Task: estimate the PBEsol ΔSCF on r²SCAN+rVV10 geometries result for an O atom (bonded to H and C; donating an H bond to N) of intact adsorbed hexafluoroacetylacetone (enol) on bare GaN(10-10) (coverage 1.01 per nm²) (remark: not checked against measurements; at best metastable, as a reacted form is lower).
Answer: O 1s binding energy shift referenced to the O bonded to H and C in gas-phase Hhfac -3.82 eV